We ran r²SCAN+rVV10 on the etch step F2(g) → F (on a further Si and a further Si) + F (on its neighbour Si), with the surface's Si-Si parted (the first reaction of F2 near the Ge-Si dimer bond of (*Si)2(*SiF)GeF; Ge in place of the reacting Si atom) on Si(100)-(2×1) slab fully F-capped at the dimers, one F per dimer atom (1.18 nm² surface cell) (remark: not checked against measurements) and found that its E<sub>ads</sub> of the reactant prior to reaction (more negative = stronger binding) is -0.22 eV and its E(product) − E(separated reactants) is -5.92 eV.

We ran B2GP-PLYP-D3(BJ)//ωB97X-D3(BJ) on the gas-phase dissociative ionization e⁻ + SbBr2(NH2) → SbBr2 + NH2⁺ + 2 e⁻ (remark: not checked against measurements) and found that its thermodynamic threshold (T = 0 K) is 13.84 eV.

When the reaction Ir(CH2CHCHCH2)Cp(g) + 1/2 H2(g) → Ir(s) + CpH(g) + CH2CHCHCH2(g) is calculated with optB88-vdW//rev-vdW-DF2 (remark: this method missed its lab check, putting depositions too far uphill), the electronic reaction energy ΔE<sub>r</sub> is -0.72 eV, the ΔG at 200 °C with each gas at 1 bar is -1.28 eV, the ΔG at 300 °C with each gas at 1 bar is -1.40 eV and the ΔG at 400 °C with each gas at 1 bar is -1.52 eV.

When a free-standing (101) film of 8 cation layers cut from polar orthorhombic (Pca21) HfO2 (polar axis c, in-plane lattice relaxed, with areas as cut, with 1 × (OH⁻ added on the positive face and H⁺ added on the negative face) per 36 Å² cell) is calculated with r²SCAN+rVV10 (remark: not checked against measurements), the avg. O bond length (O CN = 2, positive polar face) is 2.00 Å, the mean net Bader charge of O coordinated to 2 metal atoms at the positive polar face is -1.27 e, the avg. O bond length (O CN = 3, positive polar face) is 2.17 Å, the mean net Bader charge of O coordinated to 3 metal atoms at the positive polar face is -1.33 e, the average cation–OH bond length for 2-fold coordinated OH on the positive polar surface is 2.18 Å and the average Bader charge q<sub>B</sub> of OH bridging 2 cations on the positively polarised face is -0.69 e.

We ran LAK on r²SCAN geometries on an In atom (neighbours O at 2.02, 2.04, 2.12 and 2.13 Å; nearest metal Ga at 3.17 Å; 2.48 Å from the defect) at an O vacancy (charge +2; the missing O was bonded to 1 In, 2 Ga and 1 Zn; nearest metals Ga at 1.9 Å, Ga at 2.0 Å, Zn at 2.1 Å, In at 2.5 Å and Zn at 3.7 Å) in amorphous InGaZnO4 of low density (5.24 g/cm³) (remark: such values missed their lab check, which had only other elements; a learned potential made the glass; includes a lasting rearrangement of the glass) and found that its quadrupole coupling constant C_Q of ¹¹⁵In is -319 MHz and its asymmetry parameter of the nuclear quadrupole interaction is 0.25.

We ran rev-vdW-DF2//r²SCAN+rVV10 on tricarbonyl(trimethylenemethane)ruthenium adsorbed on a full inhibitor layer of 3-hexyne (bound by hexyne + H* → C6H11*; 3.0 per nm²), less one molecule per cell, on hydroxylated ZrO<sub>2</sub>(-111) in the monoclinic phase, with 4.5 bridging OH/nm² (1.33 nm² supercell) (remark: not checked against measurements; includes a rearrangement of the surface; the reference layer relaxed to a lower form) and found that its molecular adsorption energy (negative if bound) is -0.38 eV.

When Sc- and Ta-codoped o-HfO<sub>2</sub> (Pca2₁), Sc at 6.25% and Ta at 6.25% of the cation sublattice (zero stress, single Hf<sub>28</sub>Sc<sub>2</sub>Ta<sub>2</sub>O<sub>64</sub> SQS, homogeneous polarization switching via the tetragonal phase) is calculated with HSE06 on r²SCAN+rVV10 geometries, the calculated band gap (at the transition state) is 5.54 eV.

When the step in which adsorbed CH<sub>3</sub>N(CH<sub>3</sub>)CH<sub>2</sub>C(CH<sub>2</sub>)O and adsorbed O react to give adsorbed CH<sub>3</sub>N(CH<sub>3</sub>)CHC(CH<sub>2</sub>)O and adsorbed OH on Cu(111) is calculated with RPBE//rev-vdW-DF2, the activation energy E<sub>a</sub> (reference: reactants adsorbed separately) is 0.61 eV.

When the band of the bend of OH bonded to three Al (the lower in wavenumber of 2 such; 7 modes per cell) on hydroxylated alpha-Al<sub>2</sub>O<sub>3</sub> (0001) carrying 5.1 × 10¹⁴ terminal and 5.1 × 10¹⁴ bridging OH per cm² (cell area 1.4 nm²) is calculated with PBEsol (remark: such values missed their lab check in r2SCAN+rVV10), the intensity-weighted ⟨ν̃_harm⟩ is 648 1/cm.

We ran HSE06 on Si-site Fe (Fe<sub>Si</sub>) in β-silicon nitride (P6<sub>3</sub>/m, no. 176) (charge 0, spin 2, about Cs symmetry, nucleus: N with 2 Si at 1.73 to 1.74 Å and 1 Fe at 1.81 Å, 1.81 Å from the atom with the most spin) (remark: the ground state is unsure; the sign means little, as η is near 1) and found that its ¹⁴N nuclear quadrupole coupling constant is 3.12 MHz and its nuclear quadrupole coupling asymmetry η is 0.99.

We ran PBE0-D3(BJ)//ωB97X-D3(BJ) on gaseous CoCl2(NH3)⁺ (quintet, cation of: amminedichlorocobalt) (remark: the triplet is spin-contaminated, so the true gap may differ much) and found that its relative electronic energy of the triplet (quintet = 0) is 0.59 eV.

We ran r²SCAN+rVV10 on the reaction [C5H14NSi]* + Hf(OiPr)4 → OiPr* + [C5H14NSi]Hf(OiPr)3* (Hf(OiPr)4 = tetraisopropoxohafnium) at a full inhibitor layer of (dimethylamino)trimethylsilane (bound by SiMe3(NMe2) → SiC5H14N* + ½ H2; 1.9 per nm²) on pristine Ru(0001) (1.57 nm² supercell) (remark: not checked against measurements) and found that its reaction energy to the adsorbed products, relative to the separated reactants is 0.25 eV.

We ran RPBE//rev-vdW-DF2 on C<sub>2</sub>H<sub>2</sub> adsorbate on Al<sub>3</sub>Ti(110), Al-terminated (remark: the same calculation in rev-vdW-DF2 missed its lab check) and found that its binding energy to the surface (negative if bound) is -1.49 eV and its ΔE<sub>form</sub> (ref. CH<sub>4</sub>(g) and H<sub>2</sub>(g)) is 3.05 eV.

When the etch step (*O)2SiF2 + HF(g) + HF(g) → (*O)SiF3 + *OH + HF(g) (HF breaking the Si-O back bond, with a second HF as the proton's relay; once the site has reacted with 1 HF) on (101) face of low cristobalite (SiO<sub>2</sub>) bearing 4.9 F atoms per nm² (1.63 nm² surface cell) is calculated with r²SCAN+rVV10, the calculated initial thin-slab band gap including surface states is 6.99 eV, the calculated electronic band gap of the thin slab in the transition structure, with surface states included is 6.78 eV and the calculated E<sub>g</sub> (thin slab with surface states, after the step, any gaseous product desorbed) is 6.87 eV.

When vacancy-compensated Er-doped Pca2₁ Hf<sub>0.5</sub>Zr<sub>0.5</sub>O<sub>2</sub>, Er on 12.5% of cation sites and vacancies on 3.12% of O sites (zero external stress, one Hf<sub>14</sub>Zr<sub>14</sub>Er<sub>4</sub>O<sub>62</sub> SQS supercell, one domain, index 1 for the long axis and 3 for the polar axis, pointing along P relative to fluorite) is calculated with PBEsol (remark: not checked against measurements), the piezoelectric coefficient d<sub>31</sub> is 3.2 pm/V, the piezoelectric coefficient d<sub>32</sub> is -3.5 pm/V, the piezoelectric coefficient d<sub>15</sub> is 4.5 pm/V and the piezoelectric coefficient d<sub>24</sub> is 11.5 pm/V.

When O at a vacancy trap on the Rh sublattice of rhodium aluminide (Pm-3m, no. 221) is calculated with PBEsol on rescaled r²SCAN geometries (remark: not checked against measurements), the base-10 logarithm of the number of vacancies per host atom needed to bind half of the oxygen atoms at 100 °C is -34.2, the base-10 logarithm of the number of vacancies per host atom needed to bind half of the oxygen atoms at 400 °C is -19.2 and the base-10 logarithm of the number of vacancies per host atom needed to bind half of the oxygen atoms at 800 °C is -12.3.

We ran PBEsol on the 1/2⟨110⟩ dislocation with an angle of 60° between its Burgers vector and line direction in platinum (Fm-3m, no. 225) (b = 1/2⟨110⟩, line direction ⟨110⟩, slip plane (111), periodic dislocation dipole, core separation 22 Å) (remark: not checked against measurements) and found that its minimum Voronoi atomic volume deviation from the bulk value in the core region is -1.8 %, its upper limit of the per-atom Voronoi volume change with respect to the perfect crystal, core region is 7.8 % and its width of the edge displacement-difference profile between 25% and 75% of full slip is 7.7 Å.

We ran transition-state theory on r²SCAN+rVV10 on dicarbonyl(methylcyclopentadienyl)(nitrosyl)molybdenum adsorbed on a full inhibitor layer of acetylacetone (enol) (bound by Hacac → C5H7O2* + ½ H2; 3.3 per nm²) on pristine Mo(110) (1.54 nm² supercell) (remark: not checked against measurements; with estimated vibrations) and found that its activation energy of non-dissociative desorption at 250 °C (Arrhenius) is 0.54 eV, its log10 of the frequency factor for molecular desorption in s⁻¹ at 250 °C is 17.9, its 150 °C rate constant for desorption as the intact molecule, as log10(k/s⁻¹) is 11.5 and its 250 °C rate constant for desorption as the intact molecule, as log10(k/s⁻¹) is 12.7.

We ran ωB97X-D3(BJ) on the reactant complex of the gas-phase reaction Hf(N(CH3)2)4 + cyclo[NHSiH2NHSiH2] → Hf(NHSiH2NHSiH2N(CH3)2)(N(CH3)2)3 (singlet; second reactant: a molecular model of a silazane ring of two Si; surface modeled: silicon nitride) (remark: a structure keeps a stray imaginary mode) and found that its relative entropy at 298 K and 1 bar (vs. separated reactants) is -210.8 J/(mol K).

When an interstitial He atom (He<sub>i</sub>) in fcc rhodium metal (at the global minimum of its migration energy profile) is calculated with RPBE (remark: the same calculation in PBEsol missed its lab check), the trace of the relaxation volume tensor is 8.3 Å³.

When the gas-phase protolysis Mo(CH2CHCH2)Cp(CO)2 + CH3OH → Mo(CH3O)Cp(CO)2 + CH3CHCH2 is calculated with ωB97X-D3(BJ), the first reactant's reacting Mo–C bond length is 2.20 Å, the Mo-C Mayer BO (reacting bond, reactant 1) is 1.98, the Hirshfeld charge of Mo in the first reactant is 0.38 e, the separation between the H and O atoms of the second reactant's reacting bond is 0.96 Å and the Mayer bond order in reactant 2 of the H–O bond involved in the reaction is 0.98.

We ran rev-vdW-DF2 on r²SCAN+rVV10 geometries on one Mo atom on free-standing monolayer 1T-TiS2 with two S vacancies, one in each face and as close as they can be (remark: the same calculation in r2SCAN+rVV10 missed its lab check; the empty opening is metastable) and found that its energy at the penetration transition state, referenced to the free atom is -3.42 eV and its transition-state energy of through-layer migration, adatom on the pristine layer as reference is 1.59 eV.

When the reaction NH3(g) + H* → NH2* + H2(g) (exchange with a surface group; the molecule's H atom bonds to the surface group's H atom, and the rest of the molecule stays on the surface) at a surface Al atom on hydrogen-terminated AlN(0001) surface (0.75 ML H coverage, 1.00 nm² surface cell) is calculated with rev-vdW-DF2//r²SCAN+rVV10 (remark: not checked against measurements), the adsorption energy before reaction, E(adsorbed) − E(separated) is -2.52 eV, the reaction energy ΔE, separated reactants → separated products is -1.46 eV, the ΔE<sub>rxn</sub> from the separated reactants to the adsorbed products, prior to desorption is -1.77 eV and the energy needed to release the adsorbed product into the gas phase is 0.31 eV.

When Al-site Ni (Ni<sub>Al</sub>) in Ir-Al compound IrAl (Pm-3m, no. 221) is calculated with PBEsol + defect scattering theory (remark: not checked against measurements; may not be converged with the cell's size; spin-orbit coupling would change it; it's magnetic in only some functionals), the residual resistivity per atomic percent in the dilute limit is 24.9 μΩ cm per at.%.